First-principles data

the study of adsorption in HSE06 (starting from r²SCAN's structures) run on (230)-oriented MgZn3O4 surface in Pmn21, slab: large finished: adsorption energy of CO by HSE06 = -0.33 eV
r2SCAN meta-GGA run on Mn3Si in P63/mmc finished: density = 6.36 g/cm³, energy above competing phases = 76 meV/atom, cohesive energy = 3.80 eV/atom, states at Fermi level = 0.50 per eV per atom [measured: Mn3Si (cubic, Fm-3m): density = 6.6 g/cm³ (theoretical density)]
HSE06 hybrid DFT run on CaGeSe2 in Pnma finished: calculated least direct gap = 1.65 eV, calculated band gap with spin-orbit coupling = 1.61 eV
r²SCAN+rVV10 run on (0001)-oriented Bi3OTe3 surface in P63/m finished: work function = 4.14 eV
r2SCAN meta-GGA run on In2SeS2 in I41md finished: bulk modulus = 20 GPa
HSE06 hybrid DFT run on CaLaAlO4 in I4mm finished: calculated least direct gap = 4.93 eV
r²SCAN+U run on Cs2MnF6 in Fm-3m finished: density = 4.03 g/cm³, energy above competing phases = -63 meV/atom [measured: density = 4.068 g/cm³ (K2PtCl6 type, X-ray density)]
DFT (PBEsol) run on BaTh31 in Pm-3m finished: volume = 30.5 Å³ per atom
r²SCAN+rVV10 run on K2P3 in Fmmm finished: net magnetic moment = 0.00 μB per atom
r²SCANh run on Mg16Sn15AsO48 in R3 (remark: the magnetic order is undecided) finished: largest atomic moment = 0.17 μB, magnetisation = 0.01 T
the study of a defect (r²SCAN, against HSE06's band edges) run on ZnSnAsP in I212121, H_{i} defect finished: defect's formation energy in mid-gap, under the growth that favours it = 1.41 eV
r²SCAN+rVV10 run on (10-14)-oriented Na2Pb3S4 surface in R-3m finished: surface energy = 0.44 J/m²
r²SCAN+rVV10 run on Rb2MgBr4 in I4/mmm finished: bulk modulus = 21 GPa
r2SCAN meta-GGA run on Sr2Rh3 in Cmce finished: formation energy = -0.26 eV per atom
band alignment (HSE06, as a correction to r²SCAN+rVV10) run on (100)-oriented olivine Cd2GeO4 surface finished: limiting barrier from InP by HSE06 = 0.09 eV, barrier for holes from InP by HSE06 at the most stable face = 1.31 eV, barrier for electrons from InP by HSE06 at the most stable face = 0.09 eV
HSE06 hybrid DFT run on GaAl4Sb5 in Imm2 finished: complexity factor of the holes in HSE06 = 1.7, hole mass in HSE06, in the lightest direction = 0.35 mₑ, hole mass in HSE06, in the heaviest direction = 0.38 mₑ, least vertical distance from the holes' band to the next, near its edge, in HSE06 = 0.01 eV, assured complexity factor of the holes in HSE06 = 1.7, assured density-of-states mass of the holes in HSE06 = 0.51 mₑ
band alignment (HSE06, as a correction to r²SCAN+rVV10) run on (11-20)-oriented Mg3MoO6 surface in R-3 (remark: from the mean of two faces 0.6 eV apart; about 0.7 eV less on a face of like energy) finished: barrier for holes from CdTe by HSE06 at the most stable face = 1.80 eV
r2SCAN meta-GGA run on Mg4Ti5TaO16 in P1 finished: largest atomic moment = 0.49 μB
HSE06, as a correction to r²SCAN+rVV10 run on (0001)-oriented SrBi2O6 surface in P-31m (remark: about 1.9 eV more on a face of like energy) finished: ionisation energy by HSE06 = 6.57 eV, electron affinity by HSE06 = 3.77 eV
r²SCAN+rVV10 run on SrAg2SiSe4 in I222 finished: elongation of the equilibrium shape = 1.14, flatness of the equilibrium shape = 1.07, share of the equilibrium shape on its main form of face = 26 %, mean surface energy of the equilibrium shape = 0.47 J/m², formation energy of a 5 nm particle = -0.768 eV per atom, sphericity of the equilibrium shape = 0.90
r²SCAN+U run on Nb3VO8 in Cmmm finished: shear modulus = 98 GPa, Young's modulus = 257 GPa
r²SCAN+rVV10 run on LuCrB4 in Pbam finished: formation energy = -0.75 eV per atom
r2SCAN meta-GGA run on LaInO3 in Pm-3m finished: density = 7.09 g/cm³, energy above competing phases = 288 meV/atom, cohesive energy = 5.48 eV/atom
r2SCAN meta-GGA run on BaMg9In3 in C2/m finished: volume = 24.9 Å³ per atom
r²SCAN, against HSE06's band edges run on gamma-TaON, Cd_{i} defect finished: defect's deepest level, from the nearer band edge = 0.51 eV
r2SCAN meta-GGA run on (02-21)-oriented PtAgBi2 surface in P-3m1 finished: surface energy = 0.63 J/m²
G₀W₀@r²SCAN (with r²SCAN's spin-orbit coupling added) run on Cd2SnGeP4 in I-4 finished: calculated least direct gap by G0W0 with spin-orbit coupling = 1.36 eV, calculated excess of the least direct gap over the band gap by G0W0 with spin-orbit coupling = 0.00 eV
r2SCAN meta-GGA run on NdFe2Si2 in I4/mmm finished: volume = 16.5 Å³ per atom
r2SCAN meta-GGA run on (0001)-oriented TiV3Ga2C2 surface in P3m1 finished: surface energy = 2.48 J/m²
DD-r²SCANH with spin-orbit coupling run on AgZn2AlTe4 in I-42m finished: excess of the least direct gap over the band gap by DD-r2SCANH = 0.00 eV
RPBE run on (10-10)-oriented Sc2SnC MAX phase surface finished: adsorption energy of N by RPBE = -0.71 eV
r2SCAN meta-GGA run on PuSi2 in P6/mmm finished: net magnetic moment = 0.00 μB per atom